## CaScO2 in Fd-3m
r²SCAN results
polarization contrast in reflectance at 633 nm: 0 points
imaginary part of the interband dielectric function averaged over 800–2500 nm: 7.5
⟨σ_abs⟩/V over the 700–1350 nm band for a small sphere in H₂O: 6.5 μm² per μm³
⟨σ_abs⟩/V over the 400–700 nm band for a small sphere in H₂O: 65.8 μm² per μm³

## Sc3Zr3TaN8 in C2/m
r²SCAN results
polarization contrast in reflectance at 633 nm: 12 points

## BaTaO3 in Pm-3m
r²SCAN results
polarization contrast in reflectance at 633 nm: 0 points

## NaSc2ZrO2N2 in R-3m, wavelength: 633, thickness: 10
GGA-PBEsol results
polarization contrast in reflectance at 633 nm: 36 points

## SrNd2B15H2 in I4/mmm
r²SCAN results
polarization contrast in reflectance at 633 nm: 7 points
imaginary part of the interband dielectric function averaged over 800–2500 nm: 14.1
⟨σ_abs⟩/V over the 700–1350 nm band for a small sphere in H₂O: 24.6 μm² per μm³
⟨σ_abs⟩/V over the 400–700 nm band for a small sphere in H₂O: 8.8 μm² per μm³

## Y2BiThO4 in P4/mmm
r²SCAN results
polarization contrast in reflectance at 633 nm: 28 points
CIELAB a* − b*: 43

## MgHf2N3 in Immm
r²SCAN results
polarization contrast in reflectance at 633 nm: 81 points
imaginary part of the interband dielectric function averaged over 800–2500 nm: 0.5
⟨σ_abs⟩/V over the 700–1350 nm band for a small sphere in H₂O: 20.4 μm² per μm³
⟨σ_abs⟩/V over the 400–700 nm band for a small sphere in H₂O: 21.3 μm² per μm³

## Ca2InTeO6 in P21/c
r²SCAN results
polarization contrast in reflectance at 633 nm: 10 points
imaginary part of the interband dielectric function averaged over 800–2500 nm: 0.0
⟨σ_abs⟩/V over the 700–1350 nm band for a small sphere in H₂O: 7.1 μm² per μm³
⟨σ_abs⟩/V over the 400–700 nm band for a small sphere in H₂O: 6.8 μm² per μm³

## NdHf3S6 in C2/m
r²SCAN+rVV10 results
polarization contrast in reflectance at 633 nm: 14 points
imaginary part of the interband dielectric function averaged over 800–2500 nm: 3.2
⟨σ_abs⟩/V over the 700–1350 nm band for a small sphere in H₂O: 18.8 μm² per μm³
⟨σ_abs⟩/V over the 400–700 nm band for a small sphere in H₂O: 14.3 μm² per μm³

## Li2MgGa in F-43m
r²SCAN results
polarization contrast in reflectance at 633 nm: 0 points

## Sr2TaO4 in I4/mmm
r²SCAN results
polarization contrast in reflectance at 633 nm: 23 points
imaginary part of the interband dielectric function averaged over 800–2500 nm: 4.0
⟨σ_abs⟩/V over the 700–1350 nm band for a small sphere in H₂O: 30.0 μm² per μm³
⟨σ_abs⟩/V over the 400–700 nm band for a small sphere in H₂O: 8.0 μm² per μm³

## Be12GeB6 in P1
r²SCAN results
polarization contrast in reflectance at 633 nm: 5 points
CIELAB a* − b*: 43

## K7WMo7O24 in R3m
r²SCAN results
polarization contrast in reflectance at 633 nm: 0 points
imaginary part of the interband dielectric function averaged over 800–2500 nm: 1.4
⟨σ_abs⟩/V over the 700–1350 nm band for a small sphere in H₂O: 43.2 μm² per μm³
⟨σ_abs⟩/V over the 400–700 nm band for a small sphere in H₂O: 8.4 μm² per μm³

## SrCaVMoO6 in P21, wavelength: 633, thickness: 10
r²SCAN results
polarization contrast in reflectance at 633 nm: 35 points
⟨σ_abs⟩/V over the 400–700 nm band for a small sphere in H₂O: 10.0 μm² per μm³
⟨σ_abs⟩/V over the 700–1350 nm band for a small sphere in H₂O: 28.4 μm² per μm³
imaginary part of the interband dielectric function averaged over 800–2500 nm: 10.8

## Na3W2O7 in P21/c
r²SCAN+rVV10 results
polarization contrast in reflectance at 633 nm: 1 points

## Si3As2Se8 in Pccm
r²SCAN results
polarization contrast in reflectance at 633 nm: 60 points

## LuMgHf2N4 in Imma
r²SCAN results
polarization contrast in reflectance at 633 nm: 5 points
imaginary part of the interband dielectric function averaged over 800–2500 nm: 1.1
⟨σ_abs⟩/V over the 700–1350 nm band for a small sphere in H₂O: 35.5 μm² per μm³
⟨σ_abs⟩/V over the 400–700 nm band for a small sphere in H₂O: 4.8 μm² per μm³

## K3Cu5Se5 in C2221, wavelength: 633, thickness: 10
r²SCAN+rVV10 results
polarization contrast in reflectance at 633 nm: 4 points

## Bi2Hg4TaF12 in P1, wavelength: 633, thickness: 10
r²SCAN+rVV10 results
polarization contrast in reflectance at 633 nm: 78 points

## ZnSb3O8 in Immm
r²SCAN results
polarization contrast in reflectance at 633 nm: 4 points
imaginary part of the interband dielectric function averaged over 800–2500 nm: 0.5
⟨σ_abs⟩/V over the 700–1350 nm band for a small sphere in H₂O: 29.0 μm² per μm³
⟨σ_abs⟩/V over the 400–700 nm band for a small sphere in H₂O: 3.4 μm² per μm³

## ZnSc3N2 in P63/mmc
r²SCAN results
polarization contrast in reflectance at 633 nm: 1 points
imaginary part of the interband dielectric function averaged over 800–2500 nm: 23.1
⟨σ_abs⟩/V over the 700–1350 nm band for a small sphere in H₂O: 8.7 μm² per μm³
⟨σ_abs⟩/V over the 400–700 nm band for a small sphere in H₂O: 26.2 μm² per μm³

## hafnium nitride in P63/mmc
r²SCAN results
polarization contrast in reflectance at 633 nm: 13 points
imaginary part of the interband dielectric function averaged over 800–2500 nm: 29.0
⟨σ_abs⟩/V over the 700–1350 nm band for a small sphere in H₂O: 2.7 μm² per μm³
⟨σ_abs⟩/V over the 400–700 nm band for a small sphere in H₂O: 24.8 μm² per μm³

## Ca2LuS3 in P-3m1
r²SCAN results
polarization contrast in reflectance at 633 nm: 24 points
imaginary part of the interband dielectric function averaged over 800–2500 nm: 6.7
⟨σ_abs⟩/V over the 700–1350 nm band for a small sphere in H₂O: 32.5 μm² per μm³
⟨σ_abs⟩/V over the 400–700 nm band for a small sphere in H₂O: 9.0 μm² per μm³

## Ca4DyO5 in R-3m
r²SCAN results
polarization contrast in reflectance at 633 nm: 0 points
imaginary part of the interband dielectric function averaged over 800–2500 nm: 3.4
⟨σ_abs⟩/V over the 700–1350 nm band for a small sphere in H₂O: 35.9 μm² per μm³
⟨σ_abs⟩/V over the 400–700 nm band for a small sphere in H₂O: 10.4 μm² per μm³

## MgHfZrN3 in Imm2
r²SCAN results
polarization contrast in reflectance at 633 nm: 81 points
imaginary part of the interband dielectric function averaged over 800–2500 nm: 0.7
⟨σ_abs⟩/V over the 700–1350 nm band for a small sphere in H₂O: 19.4 μm² per μm³
⟨σ_abs⟩/V over the 400–700 nm band for a small sphere in H₂O: 18.5 μm² per μm³

## In3SnO6 in R3
r²SCAN results
polarization contrast in reflectance at 633 nm: 2 points
imaginary part of the interband dielectric function averaged over 800–2500 nm: 0.9
⟨σ_abs⟩/V over the 700–1350 nm band for a small sphere in H₂O: 38.1 μm² per μm³
⟨σ_abs⟩/V over the 400–700 nm band for a small sphere in H₂O: 2.9 μm² per μm³

## La2Bi2O7 in Fd-3m
r²SCAN results
polarization contrast in reflectance at 633 nm: 0 points

## CuZnSe2 in P3m1
r²SCAN results
polarization contrast in reflectance at 633 nm: 10 points
imaginary part of the interband dielectric function averaged over 800–2500 nm: 11.1
⟨σ_abs⟩/V over the 700–1350 nm band for a small sphere in H₂O: 26.8 μm² per μm³
⟨σ_abs⟩/V over the 400–700 nm band for a small sphere in H₂O: 8.2 μm² per μm³

## Sr2Nd4Y2Bi4O6Te in I4mm
r²SCAN results
polarization contrast in reflectance at 633 nm: 29 points
CIELAB a* − b*: 44

## CaZr2N3 in P-3m1
r²SCAN results
polarization contrast in reflectance at 633 nm: 32 points
imaginary part of the interband dielectric function averaged over 800–2500 nm: 10.7
⟨σ_abs⟩/V over the 700–1350 nm band for a small sphere in H₂O: 22.5 μm² per μm³
⟨σ_abs⟩/V over the 400–700 nm band for a small sphere in H₂O: 13.6 μm² per μm³

## Ba3C6F5 in P3m1
r²SCAN results
polarization contrast in reflectance at 633 nm: 79 points
imaginary part of the interband dielectric function averaged over 800–2500 nm: 0.3
⟨σ_abs⟩/V over the 700–1350 nm band for a small sphere in H₂O: 37.6 μm² per μm³
⟨σ_abs⟩/V over the 400–700 nm band for a small sphere in H₂O: 4.5 μm² per μm³

## CaLaAg2O4 in P4/mmm, wavelength: 633, thickness: 10
GGA-PBEsol results
polarization contrast in reflectance at 633 nm: 18 points
CIELAB a* − b*: 8.0